We ran DFT-PBE on ScMn6Ga2Ge4 (#191) and found that its largest local moment is 1.88 μB, its saturation magnetisation μ_0M_s is 0.67 T, its spin polarization ratio at the Fermi energy (absolute value) is 30 % and its FM stabilisation energy against the most favourable competing order is 16.3 meV per magnetic atom.
We ran DFT-r2SCAN on ordered Zr0.5Ti0.5Cr2 (#186) and found that its largest local moment is 0.94 μB, its saturation magnetisation μ_0M_s is 0.00 T, its spin polarization ratio at the Fermi energy (absolute value) is 0.0 % and its FM stabilisation energy against the most favourable competing order is -3 meV per magnetic atom.
We ran r2SCAN+U on FeVMoO7 (P-1) and found that its largest local moment is 3.85 μB, its saturation magnetisation μ_0M_s is 0.00 T and its FM stabilisation energy against the most favourable competing order is -8 meV per magnetic atom.
When Ca2LuRuO6 (#86) is calculated with DFT-r2SCAN, the largest local moment is 1.58 μB, the saturation magnetisation μ_0M_s is 0.00 T and the FM stabilisation energy against the most favourable competing order is -36 meV per magnetic atom.
When Sr2CrO3 (#71) is calculated with DFT-r2SCAN, the largest local moment is 2.70 μB, the saturation magnetisation μ_0M_s is 0.00 T and the FM stabilisation energy against the most favourable competing order is -265 meV per magnetic atom.
When Mn2F5 (#65) is calculated with r2SCAN+U (remark: the magnetic order is undecided), the largest local moment is 3.77 μB, the saturation magnetisation μ_0M_s is 0.00 T, the spin polarization ratio at the Fermi energy (absolute value) is 0.0 % and the FM stabilisation energy against the most favourable competing order is -3 meV per magnetic atom.
We ran r2SCAN+rVV10 on V6SeS11 (#31) and found that its largest local moment is 0.93 μB, its saturation magnetisation μ_0M_s is 0.00 T and its FM stabilisation energy against the most favourable competing order is -2 meV per magnetic atom.
When MnB2O4 (#97) is calculated with r2SCAN+U, the largest local moment is 4.46 μB, the saturation magnetisation μ_0M_s is 0.00 T and the FM stabilisation energy against the most favourable competing order is -17 meV per magnetic atom.